First-principles data

At the GGA-PBE level, the (001) face of rocksalt lead monoselenide (Fm3̄m, cubic) (18.6 Å thick layer) shows an electron affinity of 3.7 eV. Measurements on PbSe (Fm-3m) find an electron affinity of 4.2 eV.

According to optB86b-vdW, a sheet of ε-GaTe (P-6m2) (3 layers) has an electron affinity of 4.2 eV.

At the GGA-PBE level, the (010) surface of LiPbOI (C2/m) (4.1 Å film) shows an electron affinity of 2.2 eV.

At the optB88-vdW level, a sheet of HfSn2Se6 (C2/m) (1 layer) shows an electron affinity of 5.8 eV.